DFT results

Compound, Case, Functional, Remark, Marcus barrier for valence-band hole capture by the -1 charge state [eV]
4H-SiC, "Zn atom occupying a Si lattice site, on the hexagonal site of Si, net spin 2 μB at charge 0 and 1 μB at charge -1, in a metastable form at charge 0 and -1", DFT (r2SCAN), "the spin is unsure; such barriers missed their lab check, and real ones can be far lower", 0.10